Computed values

| Crystal | Symmetry | Functional | Average of the 2 shortest interatomic distances from the P site [Å] |
|---|---|---|---|
| H4SnP2F2 | C2/m | r2SCAN+D3(BJ) | 1.409 |